Calculated properties

HISS + transition-state theory with a kT/h prefactor gives a Ga dangling-bond centre with two As and one O neighbours near the interface of Al2O3 and cation-terminated In0.5Ga0.5As(001) (0.5 Å into the In0.5Ga0.5As from interface 2, the lower cation-terminated (001) face of In0.5Ga0.5As against Al2O3, total charge 0, reaction: Ga-H → bare Ga + H on a nearby anion) (remark: one path at one site in one model; not checked against measurements) a log10 of the zero-point-corrected forward rate per second (at 125 °C) of -4.5 and a log10 of the zero-point-corrected forward rate per second (at 400 °C) of 2.8.
RPBE + transition-state theory with a kT/h prefactor gives a Si dangling bond (backed by three Si, a centre of the Pb family) near the interface of SiO2/Si(001) interface (model 2) (1.1 Å into the Si from interface 1, total charge 0, reaction: Si-H → bare Si + H in a nearby bond) (remark: one path at one site in one model; the same calculation in HSE06 missed its lab check) a log10 of the zero-point-corrected forward rate per second (at 125 °C) of -17.0, a log10 of the zero-point-corrected forward rate per second (at 400 °C) of -4.6, a log10 of the zero-point-corrected reverse rate per second (at 125 °C) of 5.9 and a log10 of the zero-point-corrected reverse rate per second (at 400 °C) of 9.0.
HSE06 + transition-state theory with a kT/h prefactor predicts that an O vacancy near the SiO2/4H-SiC interface on the polar basal-plane faces (3.5 Å into the amorphous SiO2 from interface 1, the Si face, (0001), of 4H-SiC against SiO2, total charge 0, reaction: Si-Si + HF → Si-F + H-Si) (remark: one path at one site in one model; only one step of a longer route, starting from an intermediate; not checked against measurements) has a log10 of the zero-point-corrected forward rate per second (at 125 °C) of 4.0, a log10 of the zero-point-corrected forward rate per second (at 400 °C) of 7.9, a log10 of the zero-point-corrected reverse rate per second (at 125 °C) of -28.5 and a log10 of the zero-point-corrected reverse rate per second (at 400 °C) of -11.3.
HSE06 + transition-state theory with a kT/h prefactor gives an O vacancy in the near-interface region of Al-doped HfO2/SiO2 on Si(001) (0.8 Å into the amorphous SiO2 from interface 2, the first interface of SiO2 with HfO2, total charge 0, reaction: Si-Si + HF → Si-F + H-Si) (remark: one path at one site in one model; may include a change elsewhere in the stack; not checked against measurements) a log10 of the zero-point-corrected forward rate per second (at 125 °C) of 2.9, a log10 of the zero-point-corrected forward rate per second (at 400 °C) of 7.2, a log10 of the zero-point-corrected reverse rate per second (at 125 °C) of -15.7 and a log10 of the zero-point-corrected reverse rate per second (at 400 °C) of -3.8.
RPBE + transition-state theory with a kT/h prefactor predicts that a near-interface Si dangling bond with three Si back-bonds at HfO2/Si(001) (0.7 Å into the Si from interface 2, the lower (001) face of Si against HfO2, total charge 0, reaction: Si-H + HF → Si-F + H2) (remark: one path at one site in one model; not checked against measurements) has a log10 of the zero-point-corrected forward rate per second (at 125 °C) of -4.6, a log10 of the zero-point-corrected forward rate per second (at 400 °C) of 2.8, a log10 of the zero-point-corrected reverse rate per second (at 125 °C) of -14.1 and a log10 of the zero-point-corrected reverse rate per second (at 400 °C) of -2.8.
HISS + transition-state theory with a kT/h prefactor gives a near-interface Ge dangling bond with three Ge back-bonds at HfO2/Ge(001) (0.6 Å into the Ge from interface 1, the upper (001) face of Ge against HfO2, total charge 0, reaction: Ge-H → H in one of that atom's back bonds) (remark: one path at one site in one model; the bonds that change differ from those named; the reactants have a lower arrangement; not checked against measurements) a log10 of the zero-point-corrected forward rate per second (at 125 °C) of 7.2 and a log10 of the zero-point-corrected forward rate per second (at 400 °C) of 9.8.
r2SCAN+rVV10 + transition-state theory with a kT/h prefactor gives an O vacancy near the interface of SiO2 on Si0.5Ge0.5(001) strained to Si (5.7 Å into the amorphous SiO2 from interface 1, total charge 0, reaction: Si-Si + H2 → Si-H + H-Si) (remark: one path at one site in one model; the reactants have a lower arrangement; not checked against measurements) a log10 of the zero-point-corrected forward rate per second (at 125 °C) of -7.9 and a log10 of the zero-point-corrected forward rate per second (at 400 °C) of 0.8.
HISS + transition-state theory with a kT/h prefactor predicts that an O vacancy in the interfacial region of orthorhombic Hf0.5Zr0.5O2(100) on amorphous SiO2 (3.0 Å into the orthorhombic Hf0.5Zr0.5O2 from interface 1, total charge +2, reaction: H in the O vacancy + H on a nearby anion → the vacancy + H2) (remark: one path at one site in one model; the reactants have a lower arrangement; not checked against measurements) has a log10 of the zero-point-corrected forward rate per second (at 125 °C) of 6.2 and a log10 of the zero-point-corrected forward rate per second (at 400 °C) of 9.2.
RPBE + transition-state theory with a kT/h prefactor predicts that a regular Si-O bond near the Si4O5N2/Si(001) interface (1.4 Å into the amorphous Si4O5N2 from interface 1, total charge 0, reaction: among the atoms of Si-O + H2O, a step that breaks O-H and forms Si-O and O-H) (remark: one path at one site in one model; a more direct path may be much lower; not checked against measurements) has a log10 of the zero-point-corrected forward rate per second (at 125 °C) of -12.0, a log10 of the zero-point-corrected forward rate per second (at 400 °C) of -1.6, a log10 of the zero-point-corrected reverse rate per second (at 125 °C) of 4.9 and a log10 of the zero-point-corrected reverse rate per second (at 400 °C) of 8.4.
LC-ωPBE + transition-state theory with a kT/h prefactor predicts that an undercoordinated Ge atom (three bonds to Si, one dangling bond) near the boundary between SiO2 and the (001) surface of relaxed Si0.75Ge0.25 (0.5 Å into the Si0.75Ge0.25 from interface 2, total charge 0, reaction: Ge• + H2O → Ge-OH + H) (remark: one path at one site in one model; the released atom ends up bonded, not free; not checked against measurements) has a log10 of the zero-point-corrected forward rate per second (at 125 °C) of -10.5 and a log10 of the zero-point-corrected forward rate per second (at 400 °C) of -0.7.
HISS + transition-state theory with a kT/h prefactor gives vacant O site near the boundary between HfO2 and GaN(0001) (2.5 Å into the amorphous HfO2 from interface 1, the Ga face, (0001), of GaN against HfO2, total charge +1, reaction: H in the O vacancy → the vacancy + H on a nearby anion) (remark: one path at one site in one model; not checked against measurements) a log10 of the zero-point-corrected forward rate per second (at 125 °C) of -19.8 and a log10 of the zero-point-corrected forward rate per second (at 400 °C) of -6.2.